First-principles data

At the DD-RSH-CAM level, W at an interstitial site (Wᵢ) in zircon-type ZrSiO₄ shows a shortest W–O bond length, q = +4 of 1.76 Å.